First-principles data

HSE06@PBE predicts that tetragonal Al₂GaAs₃ in I4̄m2 (+3% biaxial strain in the (110) plane) has a calculated band-gap energy of 1.68 eV.
DFT (PBE) gives tetragonal Sr₂AgGaO₄ in P4/mmm (+4.5% shear strain between [110] and [001]) a strain energy E_s of 1.520 meV/atom and a tangential stress of 0.714 GPa.